[PET-MAD-S 1.6+D3(BJ) (machine-learned potential)] CO₂-III, +0.75% biaxial strain in the (010) plane: lowest optical-branch frequency at the BZ center (negative for an imaginary mode) = 55.67 cm-1
[PET-OMat-S (machine-learned potential)] orthorhombic BaCuPb₂ (Cmcm): lowest optical-branch frequency at the BZ center (negative for an imaginary mode) = 18.49 cm-1
[PET-MAD-S 1.6 (machine-learned potential)] tetragonal AuLi₈ (I4/mmm): lowest optical-branch frequency at the BZ center (negative for an imaginary mode) = 108.1 cm-1
[SevenNet-l3i5 (machine-learned potential)] monoclinic FeVO₄ (C2/m) (remark: not the ground state): lowest optical-branch frequency at the BZ center (negative for an imaginary mode) = -82.10 cm-1
[DFT (PBEsol)] rhombohedral ordered Ge₁.₅Si₁.₅N₄ (R3), +0.75% biaxial strain in the (0001) plane: lowest optical-branch frequency at the BZ center (negative for an imaginary mode) = 172.0 cm-1, average high-frequency dielectric constant = 5.224, orientationally averaged refractive index in the long-wavelength limit = 2.286, extraordinary minus ordinary refractive index = -0.002
[DFT (PBEsol)] hexagonal VPdS₂ (P-6m2): lowest optical-branch frequency at the BZ center (negative for an imaginary mode) = 105.3 cm-1
[r2SCAN meta-GGA] 2H-LiTaSe2 (P63/mmc): lowest optical-branch frequency at the BZ center (negative for an imaginary mode) = 39.21 cm-1
[PET-MAD-S 1.6 (machine-learned potential)] orthorhombic BaGeBi₂ (Cmcm) (remark: doubtful: it relaxed to a cell whose proportions differ from the given one's by over 8%): lowest optical-branch frequency at the BZ center (negative for an imaginary mode) = -42.70 cm-1
[PET-OMat-S (machine-learned potential)] monoclinic Co₄In₃Sn₃ (P2/c): lowest optical-branch frequency at the BZ center (negative for an imaginary mode) = 49.86 cm-1
[rVV10] NiTa2Se6 (C2/m): lowest optical-branch frequency at the BZ center (negative for an imaginary mode) = 49.13 cm-1
[rVV10] monoclinic CBr₄, at 4 GPa: lowest optical-branch frequency at the BZ center (negative for an imaginary mode) = 23.49 cm-1
[DFT (PBEsol)] orthorhombic Sr₄Al₅Sn (Amm2): lowest optical-branch frequency at the BZ center (negative for an imaginary mode) = 52.99 cm-1
[PET-OMat-S (machine-learned potential)] LaY4 (I4/m): lowest optical-branch frequency at the BZ center (negative for an imaginary mode) = 66.44 cm-1
[MACE-MPA-0 (machine-learned potential)] trigonal Sr₂In₆Ge (P-3m1): lowest optical-branch frequency at the BZ center (negative for an imaginary mode) = 16.01 cm-1
[PET-OMat-S (machine-learned potential)] AlB2-type CrB₂ (P6/mmm), +1.5% biaxial strain in the (0001) plane: lowest optical-branch frequency at the BZ center (negative for an imaginary mode) = 389.6 cm-1
[SevenNet-l3i5 (machine-learned potential)] tetragonal Ir₃Pd₅ (P4/mmm): lowest optical-branch frequency at the BZ center (negative for an imaginary mode) = 42.57 cm-1
[PET-OMat-S (machine-learned potential)] Ti4AlN4 (I4/m): lowest optical-branch frequency at the BZ center (negative for an imaginary mode) = 212.7 cm-1
[MACE-MPA-0 (machine-learned potential)] rhombohedral InGa₆N₇ (R3m): lowest optical-branch frequency at the BZ center (negative for an imaginary mode) = 53.85 cm-1
[DFT (PBEsol)] monoclinic Sc₃SbO₃ (C2/m): lowest optical-branch frequency at the BZ center (negative for an imaginary mode) = 77.02 cm-1
[PET-OMat-S+D3(BJ) (machine-learned potential)] InGaCl6 (C2): lowest optical-branch frequency at the BZ center (negative for an imaginary mode) = 66.86 cm-1
[r2SCAN meta-GGA] rhombohedral La₄Tl₃ (R-3): lowest optical-branch frequency at the BZ center (negative for an imaginary mode) = -50.60 cm-1
[SevenNet-l3i5 (machine-learned potential)] rhombohedral LaLuAl₂O₆ (R32): lowest optical-branch frequency at the BZ center (negative for an imaginary mode) = -120.9 cm-1
[PET-OMat-S (machine-learned potential)] orthorhombic La₃Ni₂Ge₂ (Immm): lowest optical-branch frequency at the BZ center (negative for an imaginary mode) = 45.01 cm-1
[EAM (force field)] trigonal TiAgAl₃ (P3m1): lowest optical-branch frequency at the BZ center (negative for an imaginary mode) = 67.73 cm-1
[r2SCAN meta-GGA] CuCo (Pmma): lowest optical-branch frequency at the BZ center (negative for an imaginary mode) = 60.41 cm-1
[SevenNet-l3i5 (machine-learned potential)] trigonal AcCuTeO₆ (P312): lowest optical-branch frequency at the BZ center (negative for an imaginary mode) = 96.50 cm-1
[SevenNet-l3i5+D3(BJ) (machine-learned potential)] trigonal HfS₂O₆ (P-3m1): lowest optical-branch frequency at the BZ center (negative for an imaginary mode) = -56.99 cm-1
[DFT (PBEsol)] tetragonal Mn₂IrZn₂PtAl₂ (P-4m2): lowest optical-branch frequency at the BZ center (negative for an imaginary mode) = -55.67 cm-1
[DFT (PBEsol)] rhombohedral InGa₃Al₃P₇ (R3m): lowest optical-branch frequency at the BZ center (negative for an imaginary mode) = 41.36 cm-1
[DFT (PBEsol)] Ca5Ag4Al (P4/mmm): lowest optical-branch frequency at the BZ center (negative for an imaginary mode) = 44.06 cm-1
[rVV10] monoclinic C₁₀H₁₀Cl₄N₂Pt (C2/m), at 6 GPa: lowest optical-branch frequency at the BZ center (negative for an imaginary mode) = 72.40 cm-1
[MACE-MPA-0 (machine-learned potential)] orthorhombic Ta₅Mo₃N₈ (Amm2): lowest optical-branch frequency at the BZ center (negative for an imaginary mode) = -62.88 cm-1